First-principles data

Crystal, Functional, Remark, log₁₀ of the desorption rate coefficient in s⁻¹ at 200 °C, log₁₀ of the desorption rate coefficient in s⁻¹ at 300 °C, log₁₀ of the desorption rate coefficient in s⁻¹ at 400 °C
SiF2 surface species on tetragonal MoSi2(110) with Mo and Si in the outermost layer, detailed balance with unit sticking on rev-vdW-DF2, this method missed its lab check on binding energies, -5.3, -1.6, 1.0